DFT results

According to r2SCAN, Ga substituting for As at the core of the Ga-core 90° Shockley partial of GaAs in #216 (Burgers vector 1/6⟨112⟩, line along ⟨110⟩, glide plane (111), core structure: glide set, with the double-period reconstruction, one defect per 16.0 Å of line) (remark: not checked against measurements) has a Fermi level above the bulk VBM at which the defect at the core changes between charge states +2 and 0 of 0.30 eV, a charge transition level ε(+1/0) in the bulk, relative to the VBM of 0.05 eV, a charge transition level ε(0/-1) in the bulk, relative to the VBM of 0.21 eV and a charge transition level ε(-1/-2) in the bulk, relative to the VBM of 0.52 eV.
According to r2SCAN, interstitial molybdenum atom at a 30° Shockley partial dislocation in Si in #227 (Burgers vector 1/6⟨112⟩, line along ⟨110⟩, glide plane (111), core structure: glide set, with its core atoms paired along the line, one defect per 15.4 Å of line) (remark: not checked against measurements) has a charge transition level ε(+1/0) in the bulk, relative to the VBM of 0.08 eV.